{"formula": "RhPS", "sg": "Pmn21", "xc": "PBE", "E_f [eV atom⁻¹]": -0.72}
{"formula": "Li2BeSnS4", "sg": "I-4", "xc": "r2SCAN", "E_f [eV atom⁻¹]": -1.10}
{"formula": "Sc7Os2Te2", "sg": "Imm2", "case": "no spin", "xc": "r2SCAN", "E_f [eV atom⁻¹]": -0.72}
{"formula": "cubic Na3Sb", "sg": "Fm-3m", "xc": "PBE", "E_f [eV atom⁻¹]": -0.42, "experiment": "Na3Sb (P63/mmc): formation enthalpy -200 kJ/mol"}
{"formula": "CaNiO3", "sg": "P63/mmc", "xc": "r2SCAN+U", "E_f [eV atom⁻¹]": -1.77}
{"formula": "AuLuO2", "sg": "R-3m", "xc": "HSE06", "E_f [eV atom⁻¹]": -2.28}
{"formula": "La2O4Tc", "sg": "I4/mmm", "xc": "r2SCAN+rVV10", "E_f [eV atom⁻¹]": -2.98}
{"formula": "PrRbTe4", "sg": "P4/nbm", "xc": "PBE", "E_f [eV atom⁻¹]": -0.96}
{"formula": "GaLaNi4", "sg": "Cmmm", "xc": "r2SCAN", "E_f [eV atom⁻¹]": -0.41}
{"formula": "H8MgZr3", "sg": "Pm-3m", "xc": "r2SCAN", "E_f [eV atom⁻¹]": -0.54}
{"formula": "BiNa2O6Ru", "sg": "R-3", "xc": "r2SCAN", "E_f [eV atom⁻¹]": -1.30}
{"formula": "MgCuAs", "sg": "Pmmn", "xc": "r2SCAN", "E_f [eV atom⁻¹]": -0.32}